Simulation summary

Ca$_{2}$WSeO$_{8}$ (I-4) was studied in DD-r2SCANH, where its calculated VBM–CBM gap equals 7.3 eV.
Within GGA-PBEsol, Ag$_{2}$Al$_{2}$TeSe$_{3}$ (C2) is found to have a bulk modulus of 58 GPa.